When TlCuTeSe3 in Cmcm is calculated with r²SCAN+rVV10, the CIE 1976 lightness is 77, the colour parameter a* is 1, the b* value is 3 and the chroma C* is 3.
When monoclinic Ag₂CuSr₂ in C2/m is calculated with DFT-r2SCAN, the CIE 1976 lightness is 81, the colour parameter a* is -1, the b* value is 2 and the chroma C* is 2.